First-principles data

We ran PET-OMat-S (machine-learned potential) on Ge1 Si1 W1 [No. 107] (remark: without LO-TO splitting) and found that its highest Γ-point phonon frequency is 349 cm^-1.